First-principles data

An atomically thin sheet of WS$_{2}$ was studied in DFT-HSE06, where its ionization potential equals 6.14 eV.